Calculated properties

We ran ωB97M-V/C-PCM//B3LYP-D4 on the aqueous oxidation of the Ge-Ge bond of GeH(GeH3)(OH)-GeH3 (a cluster model of germanium) by H2O2 with NH3 (3 further explicit waters, etchant at 1 mol/L, its parts already together, one-step oxidation) (remark: this method missed its lab check; the change with temperature is unreliable; ωB97M-V's barriers for Ge and SiGe are far above those from measured etch rates) and found that its log10 of the Eyring rate per bond in s⁻¹ (80 °C, 1 mol/L of preassociated etchant) is -4.8.